First-principles data

- SiH3N(CH3)2* dissociation into N(CH3)2* and SiH3* on the ScSi(010) surface: non-spin-polarized r2SCAN+rVV10//rev-vdW-DF2 in VASP (remark: the same calculation in rev-vdW-DF2 missed its lab check; these minima needn't be the lowest) forward barrier from the local minimum just before the transition state 0.215 eV, reverse barrier from the local minimum just after the transition state 0.406 eV
- CH3CHCHCH2* → CH2CHCHCH2* + H* on Ir(111): non-spin-polarized r2SCAN+rVV10//rev-vdW-DF2 in VASP (remark: the same calculation in rev-vdW-DF2 missed its lab check; these minima needn't be the lowest) forward barrier from the local minimum just before the transition state 0.344 eV, reverse barrier from the local minimum just after the transition state 0.591 eV
- reaction NH2CH2CH2NH2* → NH2CH2CH2NH* + H* on NiAl(110): non-spin-polarized r2SCAN+rVV10//rev-vdW-DF2 in VASP (remark: the same calculation in rev-vdW-DF2 missed its lab check; these minima needn't be the lowest) forward barrier from the local minimum just before the transition state 0.782 eV, reverse barrier from the local minimum just after the transition state 1.070 eV
- COOH* dissociation into CO* and OH* on the IrSi(011) surface: non-spin-polarized r2SCAN+rVV10//rev-vdW-DF2 in VASP (remark: the same calculation in rev-vdW-DF2 missed its lab check; these minima needn't be the lowest) forward barrier from the local minimum just before the transition state 0.565 eV, reverse barrier from the local minimum just after the transition state 1.977 eV